{"compound": "free-standing SnO2(110) thin film (rutile, P42/mnm, 4 cation layers)", "system": "2×1 cell, with 2 HF taken up on each face per 43 Å² cell", "method": "r2SCAN+rVV10", "remark": "not checked against measurements", "average cation–F bond length for surface F coordinated to 1 cation [Å]": 1.96, "average net Bader charge of F with 1 cation neighbor at the surface [e]": -0.73, "average surface M–O_3c bond length [Å]": 2.07, "mean Bader charge qB of μ_3-O at the surface [e]": -1.29, "average metal–OH bond length of surface μ_2-OH [Å]": 2.10, "average q_Bader of surface OH bound to 2 cations [e]": -0.60}